Computed values

| compound | system | method | remark | result |
|---|---|---|---|---|
| Zn and Si co-doped wurtzite AlN (8.33% and 8.33% of cation sites, respectively) | film orientation (0001), -3% biaxial strain, single quasi-random Al40Zn4Si4N48 supercell, mono-domain | GGA-PBEsol | not checked against measurements | piezoelectric constant e33 0.97 C/m²; piezoelectric constant e31 -0.80 C/m²; piezoelectric constant e15 -0.56 C/m²; piezoelectric constant e31,f of a clamped film -1.05 C/m² |
| atomic I adsorbed on Mo/N-terminated β-Mo2N(001) | - | optB88-vdW//rev-vdW-DF2 | the same calculation in rev-vdW-DF2 missed its lab check on binding energies | harmonic free energy of adsorption at 10 Pa (200 °C) -2.80 eV; harmonic free energy of adsorption at 10 Pa (300 °C) -2.60 eV; harmonic free energy of adsorption at 10 Pa (400 °C) -2.39 eV |